Computed values

formula, space group, method, result
K2MnP2O7, Pmmn, r2SCAN+U, theoretical density 2.20 g/cm^3; E_compound − E_competing phases 75 meV/atom
MoCrO4, #109, r2SCAN+U, theoretical density 5.53 g/cm^3; E_compound − E_competing phases -22 meV/atom
CuFeF6, P21/c, DFT-r2SCAN, theoretical density 4.08 g/cm^3; E_compound − E_competing phases 8 meV/atom; cohesive energy of the solid 3.87 eV/atom
In2Cd2CaP4, #164, DFT-r2SCAN, theoretical density 4.66 g/cm^3; E_compound − E_competing phases 91 meV/atom; cohesive energy of the solid 2.98 eV/atom
FeMoS3O12, #14, DFT-r2SCAN, theoretical density 3.38 g/cm^3; E_compound − E_competing phases 17 meV/atom; cohesive energy of the solid 4.65 eV/atom
Sc7Cl10, C2/m, DFT-r2SCAN, theoretical density 2.66 g/cm^3; cohesive energy of the solid 4.40 eV/atom; electronic DOS g(EF) 0.25 per eV per atom
Ti5O7Cl6, C2, DFT-r2SCAN, theoretical density 1.83 g/cm^3; E_compound − E_competing phases 69 meV/atom; cohesive energy of the solid 5.48 eV/atom
I2O3, #63, r2SCAN+rVV10, theoretical density 5.19 g/cm^3; E_compound − E_competing phases 255 meV/atom; cohesive energy of the solid 2.28 eV/atom
Cr5F13, #2, r2SCAN+U, theoretical density 3.70 g/cm^3; E_compound − E_competing phases 28 meV/atom
Sr2Mn2SbAs3, Imm2, r2SCAN+rVV10, theoretical density 5.44 g/cm^3
Cs2AgNbSe4, Fddd, DFT-PBE, theoretical density 4.33 g/cm^3; cohesive energy of the solid 3.67 eV/atom
Cr5AlS8, #216, DFT-r2SCAN, theoretical density 3.55 g/cm^3; E_compound − E_competing phases -25 meV/atom; cohesive energy of the solid 4.27 eV/atom
CuLaCaSe2S, #63, r2SCAN+rVV10, theoretical density 5.34 g/cm^3; E_compound − E_competing phases 2 meV/atom; cohesive energy of the solid 5.04 eV/atom
GdRu4Si4, P4/nmm, DFT-r2SCAN, theoretical density 8.44 g/cm^3; E_compound − E_competing phases -2 meV/atom; cohesive energy of the solid 6.14 eV/atom; electronic DOS g(EF) 0.31 per eV per atom
Cr(AsF6)F2, C2/c, r2SCAN+U+rVV10, theoretical density 2.98 g/cm^3; E_compound − E_competing phases 42 meV/atom
W3Y2Si4, #14, DFT-PBE, theoretical density 9.22 g/cm^3; E_compound − E_competing phases -42 meV/atom; cohesive energy of the solid 6.29 eV/atom; electronic DOS g(EF) 0.33 per eV per atom
CeIr2BeSi, P4/nmm, DFT-PBE, theoretical density 11.45 g/cm^3; E_compound − E_competing phases 6 meV/atom; cohesive energy of the solid 6.31 eV/atom; electronic DOS g(EF) 1.00 per eV per atom
Mn4F15, #5, r2SCAN+rVV10, theoretical density 3.76 g/cm^3; E_compound − E_competing phases 36 meV/atom; cohesive energy of the solid 4.05 eV/atom
Co4SrBa3O12, #25, r2SCAN+U, theoretical density 5.95 g/cm^3; E_compound − E_competing phases 10 meV/atom
PaTlF6, #166, DFT-r2SCAN, theoretical density 6.10 g/cm^3; E_compound − E_competing phases 28 meV/atom; cohesive energy of the solid 5.24 eV/atom
CsNdTe2, P63/mmc, DFT-PBE, theoretical density 5.22 g/cm^3; E_compound − E_competing phases -76 meV/atom
NiW4B4H, #71, DFT-r2SCAN, theoretical density 14.62 g/cm^3; E_compound − E_competing phases 129 meV/atom; cohesive energy of the solid 6.62 eV/atom; electronic DOS g(EF) 0.38 per eV per atom
Tl2GeMoF6, #225, r2SCAN+U, theoretical density 6.05 g/cm^3; E_compound − E_competing phases 425 meV/atom
InPtNb, #216, DFT-r2SCAN, theoretical density 11.02 g/cm^3; E_compound − E_competing phases 11 meV/atom; cohesive energy of the solid 5.38 eV/atom
InMoF6, R-3, r2SCAN+U, theoretical density 4.68 g/cm^3; E_compound − E_competing phases 2 meV/atom
PdCdCs2Cl6, #225, DFT-r2SCAN, theoretical density 4.20 g/cm^3; cohesive energy of the solid 2.98 eV/atom
CrMoF6, Fm-3m, r2SCAN+U, theoretical density 3.51 g/cm^3; E_compound − E_competing phases 34 meV/atom
ZnPrSb2, #129, r2SCAN+rVV10, theoretical density 7.26 g/cm^3; E_compound − E_competing phases 87 meV/atom; electronic DOS g(EF) 0.42 per eV per atom
BaRh3O6, C2/m, r2SCAN+rVV10, theoretical density 6.16 g/cm^3; cohesive energy of the solid 5.12 eV/atom; electronic DOS g(EF) 0.34 per eV per atom
TaK2Br6, #14, r2SCAN+rVV10, theoretical density 4.38 g/cm^3; cohesive energy of the solid 3.59 eV/atom
TiLiOF3, #4, DFT-r2SCAN, theoretical density 3.29 g/cm^3; E_compound − E_competing phases 8 meV/atom; cohesive energy of the solid 5.41 eV/atom
HfRbCsO3, #11, DFT-r2SCAN, theoretical density 6.02 g/cm^3; cohesive energy of the solid 5.42 eV/atom